DFT results

Task: estimate the hybrid DFT (HSE06) result for an O vacancy holding one H in amorphous In-Sn oxide (In:Sn = 9:1) (Fermi level at the conduction band minimum, against ½O2 and ½H2) (remark: a learned potential made the glass; not checked against measurements; some of its traps are shallow in r2SCAN, and may ionise in a larger cell).
Answer: formation energy spread (1σ) over sites at charge +1 0.52 eV

Q: What does DFT (r2SCAN) give for H_i defect in amorphous In-Ga-Sn oxide, cation ratio In:Ga:Sn = 1:1:1 (EF at the CBM, referenced to ½H₂) (remark: a learned potential made the glass; not checked against measurements; some of its traps are shallow in r2SCAN, and may ionise in a larger cell)?
A: The formation energy spread (1σ) over sites at charge -1 is 0.36 eV.

Task: estimate the hybrid DFT (HSE06) result for hydrogen interstitial (H_i) in amorphous In-Ta oxide with In:Ta = 5:1 (EF at the CBM, referenced to ½H₂) (remark: a learned potential made the glass; not checked against measurements; single trapped electrons weren't searched, and may be lower in hybrids).
Answer: formation energy spread (1σ) over sites at charge +1 0.22 eV and standard deviation of E_form across sites for q = -1 (only the hydride included at q = -1) 0.32 eV

Q: What does HISS give for hydrogen interstitial (H_i) in amorphous In-Nb oxide with In:Nb = 5:1 (EF at the CBM, referenced to ½H₂) (remark: a learned potential made the glass; not checked against measurements; single trapped electrons weren't searched, and may be lower in hybrids)?
A: The formation energy spread (1σ) over sites at charge +1 is 0.24 eV and the standard deviation of E_form across sites for q = -1 (only the hydride included at q = -1) is 0.27 eV.

Q: What does HISS give for chlorine interstitial (Cl_i) in amorphous In-Ga oxide with In:Ga = 1:2 (EF at the CBM, referenced to ½Cl₂) (remark: a learned potential made the glass; not checked against measurements)?
A: The formation energy spread (1σ) over sites at charge -1 is 0.15 eV.

Task: estimate the DD-PBE0 result for oxygen vacancy (V_O) in amorphous indium tin zinc oxide with In:Sn:Zn = 3:1:2 (EF at the CBM, referenced to ½O₂) (remark: a learned potential made the glass; not checked against measurements; some of its traps are shallow in r2SCAN, and may ionise in a larger cell; at some sites another trap is over 1 eV lower).
Answer: formation energy spread (1σ) over sites at charge 0 0.39 eV

Q: What does HISS give for interstitial H in amorphous In-Si oxide (In:Si = 14:1) (Fermi level at the conduction band minimum, against ½H2) (remark: a learned potential made the glass; not checked against measurements; some of its traps are shallow in r2SCAN, and may ionise in a larger cell)?
A: The formation energy spread (1σ) over sites at charge -1 is 0.54 eV.

Task: estimate the HSE06 (relaxed in HSE06) result for H at an interstitial site of a-InGaSnZnO (In:Ga:Sn:Zn = 2:1:1:2) (EF at the CBM, referenced to ½H₂) (remark: a learned potential made the glass; not checked against measurements; some of its traps are shallow in r2SCAN, and may ionise in a larger cell).
Answer: formation energy spread (1σ) over sites at charge -1 0.49 eV